Simulation summary

MgCdPb₂O₄ (space group I4mm), (001) in-plane biaxial strain of +0.8% / rVV10 (remark: doubtful: the gap is so narrow that the bands may be inverted) / orientationally averaged effective hole mass (harmonic average) 1.102 mₑ